{"compound": "cubic SnZrBa2O6", "space_group": "Fm-3m, cubic", "method": "WC", "remark": "doubtful: the cell and its end members may not have kept one structure", "mixing enthalpy with respect to Pm-3m BaSnO3 and Pm-3m BaZrO3 [meV atom⁻¹]": -33.90}